Computed values

Compound	Space group	Method	Remark	Computed band-gap energy [eV]
ZrBr$_{2}$	#148	DFT (r2SCAN)	doubtful: the cells may differ in a second way, such as a distortion that only some of them made, so their differences needn't come from the stated change	0.00